Compound & Symmetry & System & Functional & Remark & S (300 K, doping 1e+18 cm⁻³) [uV/K] & S (300 K, doping 1e+19 cm⁻³) [uV/K] & S (300 K, doping 1e+20 cm⁻³) [uV/K] \\
\hline
Ca$_{4}$BiNTe & Cmcm, no. 63 & holes in the valence band & r²SCAN+SOC & The undoped crystal's own electrons and holes change the coefficient by 10 μV/K or more up to 10¹⁸ per cm³ at 900 K, and the second set's often at heavier doping and lower temperature too. Those values hang on the gap, and on giving electrons and holes the same relaxation time. r2SCAN usually makes a gap too narrow. HSE06 gives these bands a gap of 0.87 eV & 324 & 153 & 67 \\